Simulation summary

| Crystal | Method | Remark | Segregation energy from the energetically most favorable site in bulk aluminum (negative if exothermic) [eV] |
|---|---|---|---|
| diffusion of Zr along the Σ11 (113)[11̄0] symmetric tilt GB in fcc Al | r2SCAN meta-GGA | this method missed its lab check | -0.46 |